Simulation summary

Calculations on Ge–N bond cleavage in GeF3-NH2 (a cluster model of an oxidized germanium nitride surface) by HF in aqueous solution (explicit solvation by 3 further H2O, 1 mol dm⁻³ etchant, by an associative mechanism) with ωB97M-V/SMD//B3LYP-D4 (remark: this method missed its lab check) yield an electronic energy of the fourth transition state relative to the separated reactants (Ge-N breaks and 3 H transfers) of -72.5 kJ/mol and an E_el(product complex) − E_el(separated reactants) of -170.1 kJ mol⁻¹.
Calculations on HF2⁻-mediated Si–O bond scission in the SiO2 model cluster SiF3-OSiH3 in water (explicit solvation by 2 further H2O, 1 mol dm⁻³ etchant, by an associative mechanism) with ωB97M-V/SMD//B3LYP-D4 (remark: this method missed its lab check) yield a relative electronic energy of TS4 (Si–O bond breaking, separated reactants set to zero) of -86.4 kJ mol⁻¹ and an E_el(product complex) − E_el(separated reactants) of -120.1 kJ mol⁻¹.
Calculations on the H3PO4-assisted Si-N hydrolysis step in aqueous etching of SiCN (modeled by the SiF3-N(CH3)2 cluster) (explicit solvation by 3 further H2O, 1 mol dm⁻³ etchant, by an associative mechanism) with ωB97M-V/SMD//B3LYP-D4 (remark: this method missed its lab check; no saddle was found, so a constrained structure stands in for it) yield a relative electronic energy of TS4 (Si–N bond breaking, separated reactants set to zero) of -60.6 kJ mol⁻¹.